DFT results

PBEsol predicts that the vanadium molybdenum germanide V<sub>3</sub>Mo<sub>3</sub>Ge<sub>2</sub> (R32, #155) has a lowest optical-branch frequency at the BZ center (negative for an imaginary mode) of 151.7 cm⁻¹, a ρ<sub>ph</sub>(300 K) in the ab plane of 45.66 uOhm cm, a c-axis ρ<sub>e</sub>-ph at 300 K of 42.10 uOhm cm, a λ of 0.373 and an electron MFP at 300 K of 4.494 nm.
PET-MAD-S 1.6 (machine-learned potential) predicts that GeLaPRu<sub>2</sub> (I4mm, #107) has a lowest optical-branch frequency at the BZ center (negative for an imaginary mode) of 88.56 cm⁻¹.
PBEsol predicts that AsBa<sub>3</sub>H<sub>3</sub>P<sub>2</sub>Zn<sub>3</sub> (R3, #146) has a lowest optical-branch frequency at the BZ center (negative for an imaginary mode) of 77.13 cm⁻¹, an average high-frequency dielectric constant of 10.71 and an isotropically averaged refractive index n(λ → ∞) of 3.273.
r2SCAN gives Cs3F2Br (P-3m1) (-4.5% biaxial strain in the (10-10) plane, other dimensions held) a lowest optical-branch frequency at the BZ center (negative for an imaginary mode) of 51.27 cm⁻¹, an average high-frequency dielectric constant of 2.567 and an isotropically averaged refractive index n(λ → ∞) of 1.602.
PBEsol+SOC predicts that In2GaAlP4 (P3m1) (at 2 GPa) has a lowest optical-branch frequency at the BZ center (negative for an imaginary mode) of 43.86 cm⁻¹.
PET-MAD-S 1.6 (machine-learned potential) gives ordered ZnS<sub>0.25</sub>Se<sub>0.25</sub>Te<sub>0.5</sub> (P3m1, #156) a lowest optical-branch frequency at the BZ center (negative for an imaginary mode) of 38.93 cm⁻¹, a lattice thermal conductivity at 300 K, averaged over x, y and z of 9.373 W/m·K, a lattice contribution to the thermal conductivity normal to the c axis at 300 K of 10.00 W/m·K, a κ<sub>L</sub>,c(300 K) of 8.112 W/m·K and an isotopically pure lattice thermal conductivity κ<sub>pure</sub> at 300 K, averaged over x, y and z of 9.676 W/m·K.
PBEsol predicts that W<sub>8</sub>NbMo intermetallic (P-1, #2) has a lowest optical-branch frequency at the BZ center (negative for an imaginary mode) of 137.3 cm⁻¹.
PBEsol gives NbAu<sub>3</sub> intermetallic (P4/mmm, #123) a lowest optical-branch frequency at the BZ center (negative for an imaginary mode) of 66.75 cm⁻¹, a ρ<sub>ph</sub>(300 K) in the ab plane of 9.643 uOhm cm, a c-axis ρ<sub>e</sub>-ph at 300 K of 19.39 uOhm cm, a λ of 0.382 and an electron MFP at 300 K of 8.889 nm.
SevenNet-l3i5 (machine-learned potential) gives TiNb<sub>2</sub>Mn<sub>3</sub> intermetallic (P4/mmm, #123) (uniaxial strain ε = -0.5% along [100]) a lowest optical-branch frequency at the BZ center (negative for an imaginary mode) of 80.50 cm⁻¹.
PET-MAD-S 1.6 (machine-learned potential) predicts that CaCAs2 (R-3m) has a lowest optical-branch frequency at the BZ center (negative for an imaginary mode) of 80.66 cm⁻¹.
PBEsol gives BaO<sub>6</sub>PPd (P312, #149) a lowest optical-branch frequency at the BZ center (negative for an imaginary mode) of 93.33 cm⁻¹.
r2SCAN predicts that ZrNi2Si2 (I4/mmm) (on the lattice of TaNi2Si2) has a lowest optical-branch frequency at the BZ center (negative for an imaginary mode) of 189.7 cm⁻¹.